Calculated properties

Ti3GaAl2, (100) surface slab, about 8 Å thick ({112} on the underlying tetragonal axes), with In for the outermost Al by WC+SOC -> work function Φ 4.18 eV
NbTe3 [Cmcm], sheet, 2 layers by HSE06+D3(BJ) (remark: doubtful) -> work function Φ 5.03 eV
YRuSn2 [No. 63] by r²SCAN -> volume per atom 21.7 Å³ per atom
YSc2N3(100) surface [No. 59], 4.9 Å film by HISS -> calculated band gap E_g 0.53 eV
Be2Zn3SSe4 [Imm2] by PET-OMat-S (machine-learned potential) -> Voigt–Reuss–Hill shear modulus 36.72 GPa, Hill Young's modulus E_H 92.65 GPa, highest zone-center phonon frequency of the computed cell 517.0 cm^-1, isotropic Poisson ratio (VRH) 0.262, longitudinal sound speed in the polycrystalline material 4.974 km/s, speed of sound (shear waves, polycrystal) 2.826 km/s
ZrPtAl [No. 190], Pd replacing Pt (next to 6 Al and 3 Zr), 1 in 12 by r²SCAN -> density of electronic states g(E) within roughly 0.4 eV on either side of the Fermi level 0.416 states/eV per atom
CaCuW2O8 [No. 2], neutral vacant O site (site 3 of 4), 36-atom cell, from the pure elements by r2SCAN+D3(BJ)-ATM (remark: doubtful: it includes the strain energy of another functional's geometry) -> formation energy E_f 3.95 eV
CaMgRu2O6 [No. 149] by GGA-PBEsol (remark: not the ground state) -> net magnetization 0.11 μB/atom
Sr2Pd4InAs3 [No. 21], Ca replacing Sr, 1 in 6 by HSE -> density of electronic states g(E) within roughly 0.4 eV on either side of the Fermi level 0.432 states/eV per atom
IrRh2In4 [R-3m], (10-11) surface, 7.7 Å film by GGA-PBEsol -> density of electronic states g(E) within roughly 0.2 eV on either side of the Fermi level 0.645 states/eV per atom
Au6Ag5Sn, (010) surface slab, about 9 Å thick ({11-20} on the underlying hexagonal axes), with Li for the outermost Ag by HSE12 -> work function Φ 3.63 eV
Rb6AlSb3 [No. 11], neutral interstitial Rb, 40-atom cell by HSE -> calculated widest DOS gap near the Fermi level E_F 0.886 eV, calculated E_LUMO − E_HOMO 0.000 eV